DFT results

Q: What does DFT-PBEsol give for a dilute Ir impurity in β-divanadium nitride?
A: The solution energy of Ir on the V site is 2.12 eV, the enthalpy of solution of Ir substituting for V at the solubility limit is 2.61 eV and the relaxation volume of Ir on the V site is 2.5 Å^3.